DFT results

* orthorhombic Ca-Mg-Pd compound Ca2MgPd2 (Immm): DFT-r2SCAN shear modulus 26 GPa, Young's modulus 68 GPa
* α-Fe2O3 (R-3c): DFT-PBEsol density 5.56 g/cm³, energy above competing phases -32 meV/atom [experiment: density = 5.26 g/cm³ (hematite, specific gravity)]
* CdSb32O47 (P1): r2SCANh net moment 0.0 μB per atom
* NaCuSe (Pnma): DD-r2SCANH with spin-orbit coupling calculated band gap 3.1 eV
* trigonal LiBiTeI2 (P3m1), (10-10) face: r2SCAN+rVV10 (remark: perhaps lowered by a distortion) surface energy 0.3 J/m²
* tetragonal Co-Ir-Pd compound Co2IrPd7 (P4/mmm): DFT-r2SCAN calculated band gap 0.0 eV
* trigonal Hf4Pb2C3 (hafnium lead carbide) (P-3m1): DFT-r2SCAN energy of formation -0.8 eV per atom
* Cs2P2S6 (Immm), (101) surface: DFT-r2SCAN surface energy 0.1 J/m²